Compound & Symmetry & Method & Magnitude of the Nb quadrupole coupling constant [MHz] & Highest Nb NQR frequency [MHz] \\
\hline
orthorhombic Ru$_{5}$Nb$_{2}$Ta & #55 & r2SCAN & 12.7 & 2.03 \\